Simulation summary

## magnesium mercury sulfide (Mg3HgS4) (Pmn21), mercury on the sulfur site, 2a site (0, 0.84, 0.11), most favorable growth conditions for the defect
r2SCAN with HSE06 band edges results
remark: further charges may be stable
formation energy at the VBM for charge state -4: 16.36 eV

## WMoTe2Se2 (P-6m2), tungsten on the molybdenum site, at the chemical potential limit most favorable to the defect
r2SCAN+rVV10 with HSE06 band edges results
formation energy at the VBM for charge state +2: 0.61 eV
formation energy at the VBM for charge state +1: 0.31 eV
formation energy at the VBM for charge state 0: 0.10 eV

## ScSb3Te6 (R-3m), antimony on the tellurium site, 6c site (0, 0, 0.21), most favorable growth conditions for this defect
r2SCAN+rVV10 with HSE06 band edges results
formation energy at the VBM for charge state +1: 0.84 eV
formation energy at the VBM for charge state 0: 0.75 eV
formation energy at the VBM for charge state -1: 0.76 eV

## Sr3BN3 (P4/mmm), nitrogen on the boron site, at the chemical potential limit most favorable to the defect
r2SCAN with HSE06 band edges results
remark: further charges may be stable
formation energy at the VBM for charge state 0: 1.73 eV
formation energy at the VBM for charge state -1: 3.02 eV
formation energy at the VBM for charge state -2: 4.89 eV

## KCa4(BO3)3 (Ama2), silicon replacing boron, 4b site (0.25, 0.33, 0.82), under growth conditions most favorable to the defect
r2SCAN with HSE06 band edges results
formation energy at the VBM for charge state +1: -3.02 eV
formation energy at the VBM for charge state 0: 2.28 eV
formation energy at the VBM for charge state -1: 6.36 eV

## Ag2ZnGeSe4 (I-4), Sb on Ge's site, in the growth that favours it most
r2SCAN with HSE06 band edges results
formation energy at the VBM for charge state +1: 0.09 eV
formation energy at the VBM for charge state 0: 0.90 eV
formation energy at the VBM for charge state -1: 2.15 eV

## titanium iron platinum antimonide (Ti2FePtSb2) (I-42d), missing platinum atom, at the chemical potential limit most favorable to the defect
r2SCAN with HSE06 band edges results
remark: further charges may be stable
formation energy at the VBM for charge state 0: 1.07 eV
formation energy at the VBM for charge state -1: 2.40 eV
formation energy at the VBM for charge state -2: 3.53 eV

## Ag2Al2TeS3 (C2), F on S's site, site 4c at 0.25 0.29 0.7, in the growth that favours it most
r2SCAN with HSE06 band edges results
formation energy at the VBM for charge state +1: 0.00 eV
formation energy at the VBM for charge state -1: 3.88 eV

## K3B6O10Br (R3m), fluorine replacing oxygen, 9b site (0.22, 0.78, 0.49), under growth conditions most favorable to the defect
r2SCAN with HSE06 band edges results
formation energy at the VBM for charge state +1: -2.32 eV
formation energy at the VBM for charge state 0: 2.92 eV
formation energy at the VBM for charge state -1: 6.61 eV

## Mo2SeS3 (P3m1), fluorine replacing sulfur, 1a site (0, 0, 0.37), most favorable growth conditions for the defect
r2SCAN+rVV10 with HSE06 band edges results
remark: further charges may be stable
formation energy at the VBM for charge state +1: 0.64 eV
formation energy at the VBM for charge state -1: 2.97 eV

## chalcopyrite MgSnSb2, missing antimony atom, at the chemical potential limit most favorable to the defect
r2SCAN+rVV10 with HSE06 band edges results
formation energy at the VBM for charge state +1: 1.69 eV
formation energy at the VBM for charge state 0: 1.82 eV
formation energy at the VBM for charge state -1: 2.17 eV

## YSeF (P21/m), nitrogen replacing selenium, at (0.59, 0.25, 0.77), Wyckoff 2e, for the growth condition that minimizes the defect's E_f
r2SCAN with HSE06 band edges results
formation energy at the VBM for charge state +1: 2.06 eV
formation energy at the VBM for charge state 0: 2.10 eV
formation energy at the VBM for charge state -1: 2.99 eV

## Cu2CdGeTe3S (Cm), missing copper atom, at the chemical potential limit most favorable to the defect
r2SCAN+rVV10 with HSE06 band edges results
formation energy at the VBM for charge state 0: 0.35 eV
formation energy at the VBM for charge state -1: 0.38 eV

## AgAlTe2 (I-42d), Al on Te's site, in the growth that favours it most
r2SCAN+rVV10 with HSE06 band edges results
formation energy at the VBM for charge state +3: 2.74 eV
formation energy at the VBM for charge state +2: 2.73 eV
formation energy at the VBM for charge state +1: 2.55 eV
formation energy at the VBM for charge state 0: 3.10 eV
formation energy at the VBM for charge state -1: 4.09 eV
formation energy at the VBM for charge state -2: 6.19 eV

## AgVO3·H2O (Pnma), missing silver atom, at the chemical potential limit most favorable to the defect
r2SCAN+rVV10 with HSE06 band edges results
remark: further charges may be stable
formation energy at the VBM for charge state 0: 1.27 eV
formation energy at the VBM for charge state -1: 2.26 eV

## Sr4SeS3 (C2/m), lanthanum replacing strontium, 4i site at (0.13, 0, 0.38), under the growth conditions most favorable for the defect
r2SCAN+rVV10 with HSE06 band edges results
formation energy at the VBM for charge state +1: -2.53 eV
formation energy at the VBM for charge state 0: 0.69 eV

## Ca(SCN)2 (C2/c), nitrogen on the sulfur site, host decomposition products as atomic reservoirs
r2SCAN with HSE06 band edges results
formation energy at the VBM for charge state +1: 1.31 eV
formation energy at the VBM for charge state 0: 1.82 eV
formation energy at the VBM for charge state -1: 3.23 eV

## ErMoO4Cl (C2/m), missing oxygen atom, 4i site at (0.46, 0, 0.2), under the growth conditions most favorable for the defect
r2SCAN with HSE06 band edges results
remark: further charges may be stable
formation energy at the VBM for charge state +2: -2.55 eV
formation energy at the VBM for charge state +1: -0.17 eV
formation energy at the VBM for charge state 0: 2.96 eV

## double perovskite Ca3TeO6, neodymium replacing calcium, at (0.23, 0.05, 0.74), Wyckoff 4e, for the growth condition that minimizes the defect's E_f
r2SCAN with HSE06 band edges results
formation energy at the VBM for charge state +1: -2.83 eV
formation energy at the VBM for charge state -1: 6.16 eV

## Te3SeO8 (P-1), Cl on O's site, site 2i at 0.32 0.36 0.07, in the growth that favours it most
r2SCAN+rVV10 with HSE06 band edges results
remark: further charges may be stable
formation energy at the VBM for charge state +3: -1.97 eV
formation energy at the VBM for charge state +1: -0.33 eV
formation energy at the VBM for charge state 0: 1.88 eV
formation energy at the VBM for charge state -1: 4.28 eV

## strontium scandium sulfide (SrSc2S4) (Pnma), fluorine replacing sulfur, 4c site (0.09, 0.25, 0.57), most favorable growth conditions for this defect
r2SCAN with HSE06 band edges results
formation energy at the VBM for charge state +1: -1.07 eV
formation energy at the VBM for charge state 0: 1.23 eV

## hexagonal BaAl2O4 (P63), fluorine replacing oxygen, 6c site (-0.0, 0.82, 0.73), most favorable growth conditions for this defect
r2SCAN with HSE06 band edges results
formation energy at the VBM for charge state +1: -3.32 eV
formation energy at the VBM for charge state 0: 2.30 eV
formation energy at the VBM for charge state -1: 6.54 eV

## ZnSc2O4 (Fd-3m), N on O's site, in the growth that favours it most
r2SCAN with HSE06 band edges results
formation energy at the VBM for charge state +1: 1.66 eV
formation energy at the VBM for charge state 0: 3.15 eV
formation energy at the VBM for charge state -1: 5.21 eV

## Cu2CdSiTe2Se2 (Fmm2), fluorine replacing selenium, at the chemical potential limit most favorable to the defect
r2SCAN+rVV10 with HSE06 band edges results
formation energy at the VBM for charge state +1: 1.16 eV
formation energy at the VBM for charge state 0: 2.33 eV
formation energy at the VBM for charge state -1: 3.52 eV